## Hf$_2$Zr$_2$C (space group No. 164)
SevenNet-l3i5 (machine-learned potential) results
remark: without LO-TO splitting
highest phonon wavenumber at q = 0 (without LO–TO splitting): 484 cm^-1

## TaNbAs$_2$O$_{10}$ (space group No. 38), on the lattice of TaNbV2O10
HISS results
calculated band gap E$_g$: 5.62 eV

## Hf$_3$C$_2$N (space group No. 164)
hybrid DFT (HSE06) results
single-crystal elastic constant C33: 520.8 GPa
single-crystal elastic constant C44: 205.9 GPa
Poisson's ratio (Hill): 0.187
speed of sound (longitudinal, polycrystalline): 6.388 km/s
v$_t$ (polycrystal): 3.963 km/s
elastic Debye temperature θ$_D$: 564.9 K

## RbKLiAs (space group P21/m)
hybrid DFT (HSE06) results
remark: without LO-TO splitting
highest phonon wavenumber at q = 0 (without LO–TO splitting): 482 cm^-1

## FrAu$_3$S$_2$ (space group No. 12)
BEEF-vdW results
cell volume per atom: 34.8 Å³/atom

## MnCuZn$_6$ (space group No. 123)
DFT (r2SCAN) results
lowest Γ-point phonon frequency excluding acoustic modes (imaginary reported as negative): 90.63 cm^-1

## In$_3$Al$_2$P$_2$Sb$_3$ (space group No. 160)
DFT (LDA) results
lowest Γ-point phonon frequency excluding acoustic modes (imaginary reported as negative): 30.41 cm^-1

## MgCdSi$_2$As$_4$ (space group No. 82)
mBEEF results
cell volume per atom: 23.6 Å³/atom

## ZrAuCuAl (space group No. 216), on the lattice of ZrNiCuAl
DFT (r2SCAN) results
nearest-neighbor distance averaged over all atoms: 2.658 Å
⟨d$_{NN}$⟩ (Au site, 8-fold coordination): 2.658 Å

## LuTaN$_2$O (space group No. 26)
MS-B86bl results
remark: doubtful: it includes the strain energy of another functional's geometry
ΔH$_f$: -1.71 eV atom⁻¹

## CaZnAgIn (space group No. 216)
PET-OMAD-S (machine-learned potential) results
compression modulus: 55 GPa

## PbGe$_3$Se$_2$Te$_2$ (space group No. 8)
DFT (r2SCAN) results
calculated E$_g$^dir: 0.928 eV

## Rb$_4$Au$_4$Se$_2$TeS (space group No. 44)
r²SCANh+SOC results
calculated band gap E$_g$: 2.56 eV

## Mg$_2$HgBN$_3$ (space group No. 194)
DFT (LDA) results
cell volume per atom: 13.8 Å³/atom

## HfZrRu$_2$P$_2$ (space group No. 115)
DFT (LDA) results
remark: doubtful: it includes the strain energy of another functional's geometry
ΔH$_f$: -0.63 eV atom⁻¹

## SrCa2F6 (space group P-31m), +0.8% biaxial strain in the (0001) plane
HISS results
calculated E$_g$^dir: 9.898 eV
E$_{strain}$: 0.490 meV per atom
average in-plane stress (σ$_{xx}$ + σ$_{yy}$)/2 (tensile > 0): 0.581 GPa

## SnB$_2$TiS$_6$ (space group No. 148), +1% biaxial strain in the (0001) plane
DFT (r2SCAN) results
E$_{strain}$: 1.478 meV per atom
average in-plane stress (σ$_{xx}$ + σ$_{yy}$)/2 (tensile > 0): 1.175 GPa

## Zr$_2$NiS$_4$ (space group No. 8)
N12 results
cell volume per atom: 18.5 Å³/atom

## CrPdFeNi3 (space group R3m)
AM05 results
remark: not the ground state
DOS near E$_F$ (about ±0.4 eV): 1.558 states/eV per atom
spin polarisation of the electronic states near the Fermi level: 11.01 %
maximum spin magnetic moment on a single atom: 2.844 μB

## MgCd$_2$HgS$_4$ (space group No. 38)
DFT (PBEsol) results
remark: doubtful
ε(0): 11.0

## LaAuSb2 (space group P4/nmm), on the lattice of LaCoSb2
DFT (r2SCAN) results
remark: without LO-TO splitting
highest phonon wavenumber at q = 0 (without LO–TO splitting): 165 cm^-1

## KTlSeS (space group No. 46)
optB88-vdW results
hole conductivity effective mass (directional harmonic mean): 0.973 m0
alloy formation enthalpy from the I4/mcm parent compounds KTlSe$_2$ and KTlS$_2$: 6.013 meV per atom

## Hf3ZrCN3 (space group Pm-3m), -0.8% biaxial strain in the (110) plane
DFT (LDA) results
DOS near E$_F$ (about ±0.2 eV): 0.272 states/eV per atom

## Cs2CaCl4 (space group I4/mmm)
DFT (r2SCAN) results
remark: without LO-TO splitting
highest phonon wavenumber at q = 0 (without LO–TO splitting): 288 cm^-1